Formula; System; Theory; Remark; Highest phonon wavenumber at q = 0 (without LO–TO splitting) [cm^-1]
β1-Ni₃Si; -1.6% [111] uniaxial strain; PET-MAD-S 1.6 (machine-learned potential); without LO-TO splitting; 337